Computed values

Calculations on free-electron attachment to gas-phase Ga(PH3) producing the atomic gallium anion and neutral PH3 with CCSD(T)//ωB97X-D3(BJ) (remark: not checked against measurements; an atom's spin-orbit lowering may be too small) yield a thermodynamic threshold energy at 0 K of -0.10 eV. With r2SCAN-D4//ωB97X-D3(BJ), we obtain for H atom elimination from CHF2OCH3 upon gas-phase electron capture to leave the CHF2OCH2⁻ anion (parent molecule: difluoromethyl methyl ether) (remark: not checked against measurements) a thermodynamic threshold energy at 0 K of 3.44 eV. With B2GP-PLYP-D3(BJ)//ωB97X-D3(BJ), we obtain for the gas-phase dissociative ionization e⁻ + In(dmp) → In⁺ + dmp + 2 e⁻ (dmp: 3-dimethylaminopropyl) (remark: not checked against measurements) a thermodynamic threshold energy at 0 K of 8.26 eV. With B2GP-PLYP-D3(BJ)//ωB97X-D3(BJ), we obtain for the gas-phase dissociative electron attachment e⁻ + CHF2CHF → C2HF3⁻ + H (parent molecule: 1,2,2-trifluoroethyl radical) (remark: not checked against measurements) a thermodynamic threshold energy at 0 K of 2.47 eV. With ωB97M-V//ωB97X-D3(BJ), we obtain for the gas-phase dissociative electron attachment e⁻ + V(iPr)Cl3 → VCl3 + iPr⁻ (remark: not checked against measurements) a thermodynamic threshold energy at 0 K of 1.83 eV. With PBE0-D3(BJ)//ωB97X-D3(BJ), we obtain for the gas-phase ion-pair dissociation e⁻ + AlCl3(AsH3) → AlCl2(AsH3)⁺ + Cl⁻ + e⁻ (remark: not checked against measurements) a thermodynamic threshold energy at 0 K of 7.92 eV. Calculations on the gas-phase dissociative electron attachment e⁻ + Zr(CF3)(OMe)3 → Zr(CF3)(OMe)2 + OCH3⁻ with ωB97M-V//ωB97X-D3(BJ) (remark: not checked against measurements) yield a thermodynamic threshold energy at 0 K of 3.41 eV. With PBE0-D3(BJ)//ωB97X-D3(BJ), we obtain for the gas-phase dissociative electron attachment e⁻ + SiMe3(NEt2) → SiMe3⁻ + NEt2 (remark: not checked against measurements) a thermodynamic threshold energy at 0 K of 3.08 eV. With B2GP-PLYP-D3(BJ)//ωB97X-D3(BJ), we obtain for the gas-phase ion-pair formation e⁻ + HfCl(OEt) → HfCl⁺ + OEt⁻ + e⁻ (remark: not checked against measurements; the spin-orbit correction may lower a closed shell slightly too much) a thermodynamic threshold energy at 0 K of 10.89 eV. Calculations on the gas-phase dissociative electron attachment e⁻ + SiF3(NHtBu) → SiF3 + NHtBu⁻ with B2GP-PLYP-D3(BJ)//ωB97X-D3(BJ) (remark: not checked against measurements) yield a thermodynamic threshold energy at 0 K of 4.12 eV. Calculations on the gas-phase dissociative electron attachment e⁻ + n-C3F7 → C2F5 + CF2⁻ (parent molecule: heptafluoropropyl radical) with r2SCAN-D4//ωB97X-D3(BJ) (remark: not checked against measurements) yield a thermodynamic threshold energy at 0 K of 1.99 eV. With PBE0-D3(BJ)//ωB97X-D3(BJ), we obtain for the gas-phase dissociative electron attachment e⁻ + GaMe2(NCO) → GaMe2 + NCO⁻ (remark: not checked against measurements) a thermodynamic threshold energy at 0 K of 1.21 eV.